Simulation summary

## LiAgGa$_2$S$_4$ (No. 121), (001)-plane biaxial strain: -1.2%
HSE06 results
remark: without LO-TO splitting
ω$_{max}$(Γ): 384 cm⁻¹

## PdPt$_2$Bi$_2$ (No. 166), (0001)-plane biaxial strain: -1%
r2SCAN results
remark: without LO-TO splitting
ω$_{max}$(Γ): 152 cm⁻¹

## ZnGa$_4$P$_4$S (No. 160)
PBEsol results
remark: without LO-TO splitting
ω$_{max}$(Γ): 378 cm⁻¹

## TiNiAs (P63/mmc)
HSE06 results
remark: without LO-TO splitting
ω$_{max}$(Γ): 298 cm⁻¹